DFT results

Zn4SeTe3 (I-42m) | r²SCAN | density: 5.562 g/cc | mean distance to the closest neighbouring atom: 2.541 Å | lattice parameter a: 6.002 Å | cell length c: 11.99 Å | mean bond length between the Zn site and its 4 nearest neighbours: 2.600 Å